Crystal  Theory  Remark  Result
CH₂C(O)CHC* + O* -> CHC(O)CHC* + OH* on Mo (110)  harmonic transition-state theory on r2SCAN+rVV10//rev-vdW-DF2  the same calculation in rev-vdW-DF2 missed its lab check on barriers  log₁₀(k_1/s⁻¹), forward step, per site with θ = 1 for each adsorbed reactant, T = 200 °C -3.4; log₁₀(k_1/s⁻¹), forward step, per site with θ = 1 for each adsorbed reactant, T = 300 °C -0.5; log₁₀(k_1/s⁻¹), forward step, per site with θ = 1 for each adsorbed reactant, T = 400 °C 1.5; log10 of the reverse rate constant in s⁻¹ at 300 °C, per site at unit coverages 9.4
loss of one H atom from adsorbed C₂H₄ to the Ru(101̄1) surface, leaving CH₂CH* and H*  harmonic transition-state theory on rev-vdW-DF2  this method missed its lab check on barriers  log10(k_f/s⁻¹) at 200 °C 10.5; log10(k_f/s⁻¹) at 300 °C 10.9; log10(k_f/s⁻¹) at 400 °C 11.2; log10 of the reverse rate constant in s⁻¹ at 300 °C, per site at unit coverages 7.4; log10 γ at 300 °C, γ = reaction probability per gas-surface collision 0.0